First-principles data

## Cl_O in amorphous In-Ga oxide (In:Ga = 3:1)
HSE06 (relaxed in HSE06) results
remark: a learned potential made the glass; not checked against measurements; some sites trap no further electrons; some of its traps are shallow in r2SCAN, and may ionise in a larger cell
standard deviation over sites of the transition level (+1/-1): 0.47 eV